Nb2TiSiC4 (P3m1), +2.4% uniaxial strain along [11-20], other dimensions held | SevenNet-l3i5 (machine-learned potential) | lowest optical phonon at the zone centre (negative if imaginary) 87.40 cm⁻¹
LaYOs<sub>4</sub> (F-43m) | SevenNet-0 (machine-learned potential) | lowest optical phonon at the zone centre (negative if imaginary) 28.66 cm⁻¹
CsRbHOCl (P1), (001) biaxial strain, ε<sub>∥</sub> = +1.5%, ε<sub>⊥</sub> = 0 | MACE-MPA-0 (machine-learned potential) | lowest optical phonon at the zone centre (negative if imaginary) 34.91 cm⁻¹
In2GaAsSb2 (P3m1), -1.5% biaxial strain in the (0001) plane | r2SCAN | lowest optical phonon at the zone centre (negative if imaginary) 25.06 cm⁻¹
CsBiF<sub>4</sub> (P4/mmm) | LDA | lowest optical phonon at the zone centre (negative if imaginary) 65.52 cm⁻¹
TiMo<sub>3</sub>Se<sub>2</sub>Te<sub>6</sub> (P3m1), under uniaxial strain of +2% in the [1-100] direction, other dimensions fixed | r2SCAN+rVV10 | lowest optical phonon at the zone centre (negative if imaginary) 13.48 cm⁻¹
LiAgS (Cmme) | PET-OMat-S+D3(BJ) (machine-learned potential) | lowest optical phonon at the zone centre (negative if imaginary) 53.82 cm⁻¹
GeSnS<sub>3</sub>Se (Pm) | rVV10 | lowest optical phonon at the zone centre (negative if imaginary) 73.80 cm⁻¹
Hf<sub>2</sub>GaC (R3m) | PET-OMAD-S (machine-learned potential) | lowest optical phonon at the zone centre (negative if imaginary) 94.00 cm⁻¹
Tl<sub>2</sub>Al<sub>2</sub>SeTe<sub>3</sub> (P3m1) | vdW-DF | lowest optical phonon at the zone centre (negative if imaginary) 10.39 cm⁻¹
Ba<sub>2</sub>AuCu (Fm-3m), keeping the Ca<sub>2</sub>AuCu lattice | AM05 | lowest optical phonon at the zone centre (negative if imaginary) 84.55 cm⁻¹
CaCuTeF (P4/nmm), -1.5% isotropic strain within the (001) plane | HSE06 | lowest optical phonon at the zone centre (negative if imaginary) 60.19 cm⁻¹